First-principles data

## Zr2Re7N14 (space group C2221), neutral N vacancy, N-rich
r2SCAN meta-GGA results
formation energy: 0.6 eV

## AlTe (space group C2/m, no. 12), neutral Al vacancy (V_Al), Al-rich
r2SCAN+rVV10 results
formation energy: 1.7 eV

## beta-NiC2O4, neutral Ni vacancy (V_Ni), Ni-rich
r2SCAN+U results
formation energy: 3.7 eV

## TiV2C2 (space group R-3m, no. 166), neutral C vacancy (Vac_C), C-rich
DFT-LDA results
formation energy: 2.5 eV

## Na4Ag2MnCl8 (space group C2/m, no. 12), neutral Ag vacancy (V_Ag), Ag-rich
r2SCAN+rVV10 results
formation energy: 1.1 eV

## rock-salt PbSe (space group Fm-3m), neutral Pb vacancy, Pb-rich
r2SCAN+rVV10 results
formation energy: 2.0 eV

## Ni2Zn3 (space group I4/mmm), neutral Ni vacancy, Ni-rich
r2SCAN meta-GGA results
formation energy: 0.9 eV

## Ir2Ga (space group P2/m, no. 10), neutral Ir vacancy (V_Ir), Ir-rich
r2SCAN meta-GGA results
formation energy: 1.1 eV